nitrided SiO2 on Si(001), Si atom (bonded to 1 O at 1.68 Å and 2 Si at 2.40 Å; 2.5 Å from the defect's centre; 1.3 Å into the Si from the interface) at a regular Si-Si bond with added F (charge -1; 1.2 Å into the Si from the interface) in a stack by HSE06 (remark: one small model of the interface; atoms move off their sites) => intrinsic-atomic-orbital (IAO) charge of Si (ground state) 0.37 e